Crystal & Symmetry & Functional & ΔH$_{f}$ [eV per atom] & measured \\
\hline
H$_{9}$Zr$_{8}$ & F$\bar{4}$3m, cubic & r2SCAN & -0.4 & - \\
Br$_{6}$KNb & I$\bar{4}$, tetragonal & r2SCAN+rVV10 & -1.2 & - \\
AuCs$_{3}$Sn$_{2}$ & R3, rhombohedral & r2SCAN & -0.3 & - \\
Br$_{6}$KLuRb$_{2}$ & P2$_{1}$/c, monoclinic & r2SCAN+rVV10 & -2.1 & - \\
Cs$_{2}$HgPb & Cmcm, orthorhombic & r2SCAN+rVV10 & -0.3 & - \\
FeThI5Br & P1 & r2SCAN+U+rVV10 & -1.0 & - \\
GeIrLi & P4/nmm, tetragonal & r2SCAN & -0.5 & - \\
AuCsNa$_{4}$ & I4/mcm, tetragonal & r2SCAN & -0.1 & - \\
F$_{5}$RbXe & Imm2, orthorhombic & r2SCAN & -1.3 & - \\
BaO$_{6}$Pa$_{2}$ & R32, rhombohedral & r2SCAN & -3.7 & - \\
Fe2VO3F3 & P1 & r2SCAN+U & -2.3 & - \\
I$_{3}$K & P$\bar{1}$, triclinic & PBE & -0.8 & I3K (phase not stated): formation enthalpy = -328 kJ/mol (298 K) \\
LaYB8 & Cmmm & PBE & -0.6 & - \\
Ba$_{4}$Fe$_{2}$Mn$_{2}$O$_{9}$ & P2, monoclinic & r2SCAN & -2.3 & - \\
CuLa$_{2}$MnO$_{6}$ & P2$_{1}$/c, monoclinic & r2SCAN & -2.7 & - \\
YMgRh4Bi2 & P4/mmm & r2SCAN & -0.4 & - \\